Computed values

| Formula | Space group | Method | Result |
|---|---|---|---|
| tetragonal MgZrNi$_2$Bi$_2$ | I$\bar{4}$2d, tetragonal | PET-OMat-S (machine-learned potential) | shear modulus (Hill average) 50.90 GPa; Young's modulus (Hill average) 128.2 GPa; elastic constant C11 166.4 GPa; elastic constant C12 52.91 GPa; elastic constant C13 49.88 GPa; elastic constant C33 162.1 GPa |
| monoclinic La$_3$BiO$_3$ | C2/m, monoclinic | MACE-MPA-0 (machine-learned potential) | shear modulus (Hill average) 26.19 GPa; Young's modulus (Hill average) 70.24 GPa; Poisson's ratio (Hill average) 0.341 |
| trigonal CsNaLi$_4$Bi$_2$ | P3m1, trigonal | PET-MAD-S 1.6+D3(BJ) (machine-learned potential) | shear modulus (Hill average) 11.17 GPa; Young's modulus (Hill average) 27.46 GPa; elastic constant C11 50.86 GPa; elastic constant C12 7.12 GPa; elastic constant C13 2.76 GPa; elastic constant C33 30.69 GPa |
| RuInPb | Imma | PET-OMAD-S (machine-learned potential) | shear modulus (Hill average) 35.94 GPa; Young's modulus (Hill average) 96.37 GPa; highest zone-centre vibration of the computed cell 221.3 cm⁻¹; Poisson's ratio (Hill average) 0.341; longitudinal speed of sound in a polycrystal 3.740 km/s; transverse speed of sound in a polycrystal 1.838 km/s |
| orthorhombic Rb$_2$PdSSe | Cmc2$_1$, orthorhombic | PBEsol | shear modulus (Hill average) 10.43 GPa; Young's modulus (Hill average) 28.17 GPa; Poisson's ratio (Hill average) 0.351; longitudinal speed of sound in a polycrystal 3.139 km/s; transverse speed of sound in a polycrystal 1.505 km/s |
| TaNb3Mn2In2 | I4/mmm | MACE-MPA-0 (machine-learned potential) | shear modulus (Hill average) 32.15 GPa; Young's modulus (Hill average) 88.96 GPa; highest zone-centre vibration of the computed cell 254.8 cm⁻¹; energy of mixing from Nb2MnIn and Ta2MnIn in the P4/mmm structure -0.840 meV/atom; Poisson's ratio (Hill average) 0.384; longitudinal speed of sound in a polycrystal 4.216 km/s |
| Cs4Zn3CdAs4 | I-42m | PBEsol | shear modulus (Hill average) 14.39 GPa; Young's modulus (Hill average) 34.69 GPa; highest zone-centre vibration of the computed cell 192.8 cm⁻¹; energy of mixing from CsCdAs and CsZnAs in the P4/nmm structure 9.758 meV/atom; Poisson's ratio (Hill average) 0.205; longitudinal speed of sound in a polycrystal 2.641 km/s |
| CaSc4Zn5 | P4/mmm | PET-OMat-S (machine-learned potential) | shear modulus (Hill average) 36.34 GPa; Young's modulus (Hill average) 91.34 GPa; elastic constant C11 89.14 GPa; elastic constant C12 49.30 GPa; elastic constant C13 48.30 GPa; elastic constant C33 93.13 GPa |
| Hf5SSe9 | Cm | PET-OMat-S+D3(BJ) (machine-learned potential) | shear modulus (Hill average) 28.57 GPa; Young's modulus (Hill average) 69.15 GPa; Poisson's ratio (Hill average) 0.210 |
| hexagonal Ta$_2$NbVN$_4$ | P$\bar{6}$m2, hexagonal | SevenNet-0 (machine-learned potential) | shear modulus (Hill average) 119.2 GPa; Young's modulus (Hill average) 319.3 GPa; elastic constant C11 507.2 GPa; elastic constant C12 254.8 GPa; elastic constant C13 187.1 GPa; elastic constant C33 733.9 GPa |
| Al2Ti2GeO9 | C2/m | PBEsol | shear modulus (Hill average) 71.05 GPa; Young's modulus (Hill average) 184.5 GPa; Poisson's ratio (Hill average) 0.299 |
| tetragonal MoCr$_4$ | I4/m, tetragonal | MACE-MPA-0 (machine-learned potential) | shear modulus (Hill average) 106.2 GPa; Young's modulus (Hill average) 279.0 GPa; elastic constant C11 403.0 GPa; elastic constant C12 189.0 GPa; elastic constant C13 148.1 GPa; elastic constant C33 469.6 GPa |
| tetragonal TiZr$_2$Ga$_2$ | P4/mbm, tetragonal | PET-OMat-S (machine-learned potential) | shear modulus (Hill average) 62.95 GPa; Young's modulus (Hill average) 158.7 GPa; elastic constant C11 179.3 GPa; elastic constant C12 60.97 GPa; elastic constant C13 89.85 GPa; elastic constant C33 153.2 GPa |
| Cd3ZnTe2Se2 | C2 | PET-OMat-S (machine-learned potential) | shear modulus (Hill average) 16.53 GPa; Young's modulus (Hill average) 43.70 GPa; highest zone-centre vibration of the computed cell 185.5 cm⁻¹; energy of mixing from Cd3ZnTe4 and Cd3ZnSe4 in the I-42m structure 7.755 meV/atom; Poisson's ratio (Hill average) 0.322; longitudinal speed of sound in a polycrystal 3.407 km/s |
| hexagonal ZrAu$_2$Al | P6$_3$/mmc, hexagonal | EAM (force field) | shear modulus (Hill average) 13.75 GPa; Young's modulus (Hill average) 39.37 GPa; elastic constant C11 105.3 GPa; elastic constant C12 92.57 GPa; elastic constant C13 76.65 GPa; elastic constant C33 172.1 GPa |
| trigonal LaZrSbO$_6$ | P312, trigonal | PBEsol | shear modulus (Hill average) 53.16 GPa; Young's modulus (Hill average) 140.8 GPa; elastic constant C11 246.3 GPa; elastic constant C12 126.7 GPa; elastic constant C13 94.03 GPa |
| monoclinic LuCl$_2$Br | C2/m, monoclinic | rev-vdW-DF2 | shear modulus (Hill average) 7.29 GPa; Young's modulus (Hill average) 18.75 GPa; highest zone-centre vibration of the computed cell 256.6 cm⁻¹; Poisson's ratio (Hill average) 0.286 |
| tetragonal BaGeP$_2$ | I$\bar{4}$2d, tetragonal | PET-OMAD-S (machine-learned potential) | shear modulus (Hill average) 20.32 GPa; Young's modulus (Hill average) 53.27 GPa; elastic constant C11 105.8 GPa; elastic constant C12 48.71 GPa; elastic constant C13 28.18 GPa; elastic constant C33 47.19 GPa |
| rhombohedral PtCu$_6$ | R$\bar{3}$, rhombohedral | PET-OMAD-S (machine-learned potential) | shear modulus (Hill average) 47.62 GPa; Young's modulus (Hill average) 130.1 GPa; elastic constant C11 249.1 GPa; elastic constant C12 126.9 GPa; elastic constant C13 108.9 GPa; elastic constant C33 267.3 GPa |
| Sb2Te3Se2 | Cm | rev-vdW-DF2 | shear modulus (Hill average) 8.38 GPa; Young's modulus (Hill average) 20.95 GPa; highest zone-centre vibration of the computed cell 193.7 cm⁻¹; Poisson's ratio (Hill average) 0.250; longitudinal speed of sound in a polycrystal 2.109 km/s; transverse speed of sound in a polycrystal 1.218 km/s |
| hexagonal Ta$_3$W$_3$SiGe$_2$ | P$\bar{6}$, hexagonal | PET-OMat-S (machine-learned potential) | shear modulus (Hill average) 106.3 GPa; Young's modulus (Hill average) 275.3 GPa; highest zone-centre vibration of the computed cell 388.3 cm⁻¹; energy of mixing from TaWSi and TaWGe in the P-62m structure 16.04 meV/atom; Poisson's ratio (Hill average) 0.295; longitudinal speed of sound in a polycrystal 5.007 km/s |
| monoclinic YSc$_2$Al$_3$N$_6$ | P2/m, monoclinic | PET-MAD-S 1.6 (machine-learned potential) | shear modulus (Hill average) 138.3 GPa; Young's modulus (Hill average) 329.1 GPa; highest zone-centre vibration of the computed cell 756.4 cm⁻¹; Poisson's ratio (Hill average) 0.189; longitudinal speed of sound in a polycrystal 9.104 km/s; transverse speed of sound in a polycrystal 5.636 km/s |
| tetragonal V$_5$Mo$_4$ | I4/mmm, tetragonal | MACE-MPA-0 (machine-learned potential) | shear modulus (Hill average) 66.10 GPa; Young's modulus (Hill average) 182.0 GPa; elastic constant C11 412.1 GPa; elastic constant C12 164.9 GPa; elastic constant C13 160.4 GPa; elastic constant C33 414.2 GPa |
| Cs3InF4 | R3m | r²SCAN | shear modulus (Hill average) 9.00 GPa; Young's modulus (Hill average) 23.69 GPa; elastic constant C11 33.41 GPa; elastic constant C12 16.20 GPa; elastic constant C13 15.55 GPa; elastic constant C33 31.74 GPa |